formula  space group  system  theory  closest copper–nitrogen distance, charge state -2 [angstrom]  Cu displacement from the ideal lattice site, charge state -2 [angstrom]
h-BN  No. 194  Cu-on-B substitution  HSE06  1.91  1.37